optB88-vdW predicts that Sc7Ni2Te2 [Imm2] has an electronic DOS in a window of about ±0.4 eV centered on the Fermi energy of 0.970 states/eV per atom. SOGGA11 predicts that NbSn2 [Fddd] (+1.6% biaxial strain in the (001) plane) has an electronic DOS in a window of about ±0.4 eV centered on the Fermi energy of 0.544 states/eV per atom. rev-vdW-DF2 predicts that MoPt4S6Se4 [P3m1] has an electronic DOS in a window of about ±0.4 eV centered on the Fermi energy of 0.292 states/eV per atom. HSE06 gives HfTi2PdNi3Sb4 [Pm] an electronic DOS in a window of about ±0.4 eV centered on the Fermi energy of 0.271 states/eV per atom. PBEsol gives Zr5GaGe2 [I4/mcm] an electronic DOS in a window of about ±0.4 eV centered on the Fermi energy of 0.890 states/eV per atom. r2SCAN predicts that Ta2W3CrN6 [C2/m] has an electronic DOS in a window of about ±0.4 eV centered on the Fermi energy of 0.386 states/eV per atom. MS0 gives Ti3GeN2 [P63/mmc] (-2.25% biaxial strain in the (11-20) plane) an electronic DOS in a window of about ±0.4 eV centered on the Fermi energy of 0.427 states/eV per atom. r2SCAN gives La4Sc4Ge4CN [Cmmm] (+1.6% uniaxial strain along [100]) an electronic DOS in a window of about ±0.4 eV centered on the Fermi energy of 0.492 states/eV per atom, a ΔE vs. the undeformed cell of 3.128 meV/atom and a tension-positive uniaxial stress of 2.819 GPa. PBEsol predicts that Tl2BiO5 [C2/c] (-2.25% uniaxial strain along [100]) has an electronic DOS in a window of about ±0.4 eV centered on the Fermi energy of 0.209 states/eV per atom, a ΔE vs. the undeformed cell of 1.177 meV/atom and a tension-positive uniaxial stress of -0.910 GPa. HSE06+D3(BJ) predicts that InTe2 [Pa-3] has an electronic DOS in a window of about ±0.4 eV centered on the Fermi energy of 0.436 states/eV per atom and a relative total energy (Cmcm phase taken as zero) of 142.1 meV/atom. r2SCAN predicts that Cu12Sn3Sb [Fmm2] has an electronic DOS in a window of about ±0.4 eV centered on the Fermi energy of 0.240 states/eV per atom. r2SCAN gives Ag3GeS4 [Pmn21] (+1% uniaxial strain along [001]) an electronic DOS in a window of about ±0.4 eV centered on the Fermi energy of 0.588 states/eV per atom, a ΔE vs. the undeformed cell of 0.394 meV/atom and a tension-positive uniaxial stress of 0.596 GPa. PBEsol gives TiV3W8 [P-4m2] an electronic DOS in a window of about ±0.4 eV centered on the Fermi energy of 1.087 states/eV per atom, a spin polarisation near the Fermi level of 11.43 % and a largest local spin magnetic moment μ_spin of 0.569 μ_B. r2SCAN predicts that Ta5VPt2 [P-4m2] (spins alternating (110) planes) has an electronic DOS in a window of about ±0.4 eV centered on the Fermi energy of 0.898 states/eV per atom and a largest local spin magnetic moment μ_spin of 0.984 μ_B. PBEsol gives IrPtCuAl3 [Cmmm] an electronic DOS in a window of about ±0.4 eV centered on the Fermi energy of 0.304 states/eV per atom. OFR2 gives Ta2TiSi2C5 [P3m1] (P3m1 order with 30% unlike pairs) an electronic DOS in a window of about ±0.4 eV centered on the Fermi energy of 0.280 states/eV per atom. r²SCAN+SOC predicts that TiCr2NbO8 [C222] (at 6 GPa) has an electronic DOS in a window of about ±0.4 eV centered on the Fermi energy of 0.178 states/eV per atom, a largest local spin magnetic moment μ_spin of 2.456 μ_B and a largest single-atom μ_orb (magnitude) of 0.032 μ_B. r²SCAN+rVV10 predicts that MoAl5 [P6322] has an electronic DOS in a window of about ±0.4 eV centered on the Fermi energy of 0.175 states/eV per atom and a relative total energy (P321 phase taken as zero) of -6.27 meV/atom. PBEsol predicts that Pd3Ni3Ag2AuSn6 [R3] has an electronic DOS in a window of about ±0.4 eV centered on the Fermi energy of 0.357 states/eV per atom. SCAN predicts that Rh3Ni3Cu2Al8 [P4/mmm] has an electronic DOS in a window of about ±0.4 eV centered on the Fermi energy of 0.360 states/eV per atom. PBEsol predicts that InCuS [R-3m] (remark: doubtful: the average over energy may be far from the value at the Fermi level itself, and can even change the other way) has an electronic DOS in a window of about ±0.4 eV centered on the Fermi energy of 0.262 states/eV per atom. TM gives FeSb2O6 [P42/mnm] an electronic DOS in a window of about ±0.4 eV centered on the Fermi energy of 0.147 states/eV per atom, a spin polarisation near the Fermi level of -83.41 % and a largest local spin magnetic moment μ_spin of 3.657 μ_B. r2SCAN gives W2AuSe4 [Fd-3m] (remark: doubtful: the cells may be in different spin or electronic states, so their differences needn't come from the stated change) an electronic DOS in a window of about ±0.4 eV centered on the Fermi energy of 0.921 states/eV per atom, a G_VRH of 4.75 GPa, an isotropic Young's modulus in the Voigt–Reuss–Hill (VRH) scheme of 14.05 GPa, an elastic stiffness coefficient c11 of 116.4 GPa, an elastic stiffness coefficient c12 of 102.0 GPa and an elastic stiffness coefficient c44 of 3.58 GPa. GFN1-xTB (tight binding) gives Pb2Si5C4Ge3 [R3m] (at 1 GPa) an electronic DOS in a window of about ±0.4 eV centered on the Fermi energy of 0.214 states/eV per atom. PBEsol predicts that NaCa3Ta4N8 [R-3m] (-1.5% uniaxial strain along [11-20]) has an electronic DOS in a window of about ±0.4 eV centered on the Fermi energy of 0.276 states/eV per atom, a ΔE vs. the undeformed cell of 3.371 meV/atom and a tension-positive uniaxial stress of -6.029 GPa. rev-vdW-DF2 predicts that TiSn3S7Te [P3m1] (+2.4% uniaxial strain along [11-20], other dimensions held) (remark: doubtful: the average over energy may be far from the value at the Fermi level itself, and can even change the other way) has an electronic DOS in a window of about ±0.4 eV centered on the Fermi energy of 0.350 states/eV per atom. PBEsol gives CoNiV2Sb4 [P312] (remark: doubtful: it relaxed to a cell whose proportions differ from the given one's by over 8%) an electronic DOS in a window of about ±0.4 eV centered on the Fermi energy of 0.739 states/eV per atom, a spin polarisation near the Fermi level of -1.91 %, a largest local spin magnetic moment μ_spin of 0.834 μ_B and an energy difference ΔE with respect to the P-3m1 ordered configuration of -1.560 meV/atom. r²SCAN+rVV10 gives pyrochlore Lu2V2O7 (no spin) an electronic DOS in a window of about ±0.4 eV centered on the Fermi energy of 0.878 states/eV per atom. r2SCAN predicts that RuZr5N5 [C2/m] (-1.5% uniaxial strain along [100]) has an electronic DOS in a window of about ±0.4 eV centered on the Fermi energy of 0.510 states/eV per atom and a tension-positive uniaxial stress of -3.028 GPa. PBEsol predicts that Fe13Ge3 [Pm-3m] (+1.5% biaxial strain in the (001) plane) has an electronic DOS in a window of about ±0.4 eV centered on the Fermi energy of 0.961 states/eV per atom, a spin polarisation near the Fermi level of -5.36 %, a largest local spin magnetic moment μ_spin of 2.491 μ_B, a ΔE vs. the undeformed cell of 2.544 meV/atom and a mean biaxial stress (tension positive) of 2.431 GPa. TM gives Mg8Ag6AlSn [I4/mmm] an electronic DOS in a window of about ±0.4 eV centered on the Fermi energy of 0.311 states/eV per atom. HSE06 predicts that MnNi2Ga3 [P4/mmm] (on the lattice of MnNi2Al3) has an electronic DOS in a window of about ±0.4 eV centered on the Fermi energy of 0.303 states/eV per atom and a largest local spin magnetic moment μ_spin of 3.885 μ_B.